CCSD(T) with measured sublimation enthalpies run on reaction Ru(cymene)(chd)(g) + 2 CH3CH2OH(g) → Ru(s) + C6H6(g) + 2 CH3CHO(g) + 5 C2H4(g), chd: 1,3-cyclohexadiene, cymene: p-cymene finished: reaction enthalpy ΔH at T = 298 K = 3.77 eV
ωB97M-V with measured sublimation enthalpies run on the reaction MoBr4(g) + 2 HCOOH(g) → Mo(s) + 2 CO2(g) + 4 HBr(g) (remark: this method missed its lab check) finished: reaction enthalpy ΔH at T = 298 K = -0.48 eV